DFT results

## aqueous cleavage of the Ti-N bond of Ti(OOH)(OH)2-NHTi(OH)3 (a cluster model of titanium nitride in peroxide) by HCl, 3 further explicit waters, etchant at 1 mol/L, its parts already together, a path on which the metal first binds the new group
ωB97M-V/C-PCM//B3LYP-D4 results
remark: this method missed its lab check; includes the metal's uptake of water; the metal may hold too few waters; forms with a further bridge, which can be much lower, were left out
free energy of the pre-reaction complex with respect to the isolated reactants at 25 °C: -19.9 kJ mol⁻¹
relative Gibbs energy of TS1 (Ti-Cl formation, 25 °C, separated reactants taken as zero): 9.8 kJ mol⁻¹
Gibbs free energy change from the separated reactants to the bond-intact intermediate bearing a new non-water ligand on the metal center at 25 °C: -42.7 kJ mol⁻¹
Gibbs energy at 25 °C of the second transition state, where the titanium–nitrogen bond breaks, referenced to infinitely separated reactants: 0.6 kJ mol⁻¹
product-complex free energy at 25 °C, referenced to the free reactants: -63.3 kJ mol⁻¹

## perovskite SrTiO3 with 1 Ba for Sr in 4 formula units, (110) film at 0% biaxial strain, space group Pm
DD-PBE0 on r2SCAN+rVV10 geometries results
remark: not checked against measurements; for one orientation of the dopants
calculated energy band gap: 3.46 eV